Calculated properties

NiAs-type AlP (P63/mmc, No. 194)
functional: r2SCAN
DOS near E_F (about ±0.2 eV): 0.120 states/eV per atom

VMn3Te8 (R-3m)
functional: r2SCAN
remark: doubtful: it includes the strain energy of another functional's geometry
E_f: -0.42 eV/atom

TaCo3(100) surface (I4/mmm, No. 139), 9.0 Å slab
functional: r2SCAN
magnetic moment: 0.77 μB per atom

Ba2CuNi3P8 (P-4m2, No. 115)
functional: LDA
remark: doubtful: it includes the strain energy of another functional's geometry
E_f: -0.69 eV/atom

Co2Pd2Ni5(100) surface (C2/m, No. 12), 20.5 Å slab
functional: HSE06
electron work function: 4.13 eV

CuZn3Ga (Cmcm)
functional: vdW-DF-C09
theoretical bandgap: 0.00 eV

Pb2TiNbO6 (P4/mmm, No. 123), Bi_Pb center, 1 in every 8 substituted
functional: LDA
DOS near E_F (about ±0.4 eV): 0.327 states/eV per atom

CrIr3(111) surface (Pm-3m, No. 221), 4.4 Å slab
functional: HSE06
theoretical bandgap: 0.00 eV

SrCaCo4GaB3 (C2)
functional: PBEsol
cell volume per atom: 13.5 Å^3/atom

TiPt4Se10 (P-3m1, No. 164), neutral Se_Pt center (site 2 of 2), 45-atom cell, μ_i = μ_i(pure element)
functional: rVV10
energy of formation: 1.57 eV

Hf2RuRh(110) surface (Fm-3m, No. 225), 4.6 Å slab
functional: r2SCAN
remark: doubtful
DOS near E_F (about ±0.2 eV): 0.611 states/eV per atom

Cu8In (I4/mmm), (110) surface, 11.0 Å film
functional: r2SCAN
DOS near E_F (about ±0.2 eV): 0.313 states/eV per atom

VMo7 (R-3m, No. 166), neutral Va_V center, 32-atom supercell, V-rich conditions
functional: PBEsol
energy of formation: 3.67 eV

LaPtCu4 (P-6m2, No. 187)
functional: r2SCAN
unit-cell edge length a: 5.181 Å
lattice constant c: 4.180 Å

TaIrSi (Pnma, No. 62), neutral v_Ta center, 24-atom cell, μ_i = μ_i(pure element)
functional: HSE06
remark: doubtful: it includes the strain energy of another functional's geometry
energy of formation: 3.50 eV

MgHf4S8 (C2/m, No. 12), neutral v_Hf center (site 2 of 2), 26-atom cell, μ_i = μ_i(pure element)
functional: PET-OMat-S (machine-learned potential)
energy of formation: 3.43 eV